Calculated properties

Q: What does r2SCAN+rVV10 give for VOF2 (Cc)?
A: The ρ_calc is 3.67 g/cm^3, the energy relative to competing phases is 23 meV per atom and the cohesive energy per atom is 5.40 eV/atom.
Experimentally, VOF2 (phase not stated) has a density of 3.396 g/cm³ (293 K, pycnometry).

Task: estimate the PBE result for Dy2SeS2 (Pnma, #62) (remark: 4f moments left out).
Answer: net spin moment 0.00 μB per atom

Task: estimate the PBE result for Rh2Ir3Si3 (P-3m1, #164) (without spin polarization).
Answer: volume 14.3 Å^3/atom

Task: estimate the PBE result for Li3U3P4 (I-43d, #220).
Answer: ρ_calc 8.32 g/cm^3, cohesive energy per atom 4.15 eV/atom and DOS(E_F) 1.77 per eV per atom